| compound | symmetry | case | method | result |
|---|---|---|---|---|
| MgZn₂ | C2/c | (001) surface plane, 7.2 Å thick film | DFT (r2SCAN) | mean distance to the closest neighbouring atom 2.732 Å; slab thickness between the outermost nuclei 5.291 Å; shortest interatomic distance d_min 2.713 Å |
| Ca2Pd | P-62m | (10-10) surface, 20.5 Å film | DFT (r2SCAN) | mean distance to the closest neighbouring atom 2.982 Å; slab thickness between the outermost nuclei 19.46 Å; shortest interatomic distance d_min 2.758 Å |
| AuZn₅ | P2₁/m | (100) surface plane, 7.7 Å thick film | DFT (r2SCAN) | mean distance to the closest neighbouring atom 2.639 Å; slab thickness between the outermost nuclei 5.750 Å; shortest interatomic distance d_min 2.609 Å |
| LaNiCuAl₂ | P4/nmm | (100) surface plane, 6.3 Å thick film | DFT (r2SCAN) | mean distance to the closest neighbouring atom 2.540 Å; slab thickness between the outermost nuclei 4.424 Å; shortest interatomic distance d_min 2.298 Å |
| TiNi₂Si₂ | P4/nmm | (100) surface plane, 5.4 Å thick film | DFT (r2SCAN) | mean distance to the closest neighbouring atom 2.296 Å; slab thickness between the outermost nuclei 4.256 Å; shortest interatomic distance d_min 2.160 Å |
| Nb2WMo3 | Cmmm | (010) surface, 13.5 Å film | DFT (r2SCAN) | mean distance to the closest neighbouring atom 2.708 Å; slab thickness between the outermost nuclei 11.31 Å; shortest interatomic distance d_min 2.631 Å |
| Sc2Zn2Sn | - | (100) film, about 10 Å thick (on the ordered crystal's own axes), with Y for the outermost Sc | DFT-PBEsol | mean distance to the closest neighbouring atom 2.680 Å; height difference Δz between the highest and lowest atoms 9.127 Å; first-neighbor distance from a substitutional site to the film's host atoms 2.936 Å |
| Ti5Ge | Cmmm | (100) surface, 3.9 Å film | DFT (r2SCAN) | mean distance to the closest neighbouring atom 2.661 Å; slab thickness between the outermost nuclei 2.085 Å; shortest interatomic distance d_min 2.659 Å |
| TiPt | Pnma | (010) surface plane, 8.9 Å thick film | DFT-PBEsol | mean distance to the closest neighbouring atom 2.569 Å; slab thickness between the outermost nuclei 6.573 Å; shortest interatomic distance d_min 2.525 Å |
| Si₃CGe₂ | P3m1 | (112̄0) surface plane, 7.3 Å thick film | DFT (r2SCAN) | mean distance to the closest neighbouring atom 2.125 Å; slab thickness between the outermost nuclei 6.683 Å; shortest interatomic distance d_min 1.812 Å |
| ZrPtGa₂ | Pnma | (001) surface plane, 9.8 Å thick film | DFT (r2SCAN) | mean distance to the closest neighbouring atom 2.603 Å; slab thickness between the outermost nuclei 8.645 Å; shortest interatomic distance d_min 2.510 Å |
| CaSb2O4 | C2/m | sheet, 2 layers | r2SCAN+D3(BJ) | mean distance to the closest neighbouring atom 2.009 Å; height difference Δz between the highest and lowest atoms 15.57 Å; average interlayer spacing 9.419 Å |
| Ba3Al2Sn2 | Immm | (100) surface, 11.4 Å film | DFT (r2SCAN) | mean distance to the closest neighbouring atom 3.079 Å; slab thickness between the outermost nuclei 9.674 Å; shortest interatomic distance d_min 2.548 Å |
| RuNi₄ | Immm | (010) surface plane, 3.5 Å thick film | DFT-PBEsol | mean distance to the closest neighbouring atom 2.395 Å; slab thickness between the outermost nuclei 1.781 Å; shortest interatomic distance d_min 2.382 Å |
| CaIr2GaSi | P4/nmm | (100) surface, 4.1 Å film | DFT (r2SCAN) | mean distance to the closest neighbouring atom 2.462 Å; slab thickness between the outermost nuclei 2.226 Å; shortest interatomic distance d_min 2.315 Å |
| In₂Ga₃As₃Sb₂ | Imm2 | (100) surface plane, 4.2 Å thick film | DFT (r2SCAN) | mean distance to the closest neighbouring atom 2.491 Å; slab thickness between the outermost nuclei 2.951 Å; shortest interatomic distance d_min 2.388 Å |